Calculated properties

crystal & symmetry & system & theory & remark & result \\
\hline
ordered In$_{0.25}$Al$_{0.75}$P & P-43m & Br dopant on a P site, ordered alloy, chemical potentials referenced to the elemental phases & r2SCAN with HSE06 band edges & not checked against measurements & defect formation energy E^f for a mid-gap Fermi level 1.18 eV; most stable charge state with the Fermi level at midgap 2 e \\
Si$_2$CN$_4$ (silicon carbodiimide nitride) & Aea2 & Pb dopant on a C site & DD-RSH-CAM & spin-orbit coupling matters here, and is left out & E(+/0) - E$_{VBM}$ 2.02 eV; donor ionization energy (+/0) 5.44 eV; acceptor ionization energy (0/-) 3.68 eV; E$_{CBM}$ - E(0/-) 3.78 eV; E(-/2-) - E$_{VBM}$ 4.33 eV; E$_{CBM}$ - E(-/2-) 3.13 eV \\